Computed values

alpha-Al2O3, N_O defect, charge +2, spin 1/2, about C1 symmetry, nucleus: Al with 5 O at 1.85 to 1.99 Å and 1 N at 1.96 Å, 1.96 Å from the atom with the most spin; PBEsol on HSE06 geometries; ²⁷Al nuclear quadrupole coupling constant (NQCC) 4.38 MHz; net spin within the atom's Voronoi cell -0.003 electrons
2H-AlN, V_N defect, charge +2, spin 1/2, about C3v symmetry, nucleus: Al with 3 N at 1.83 to 1.84 Å, with the most spin, mean of 3 alike; PBEsol on HSE06 geometries; ²⁷Al nuclear quadrupole coupling constant (NQCC) 23.2 MHz; net spin within the atom's Voronoi cell 0.192 electrons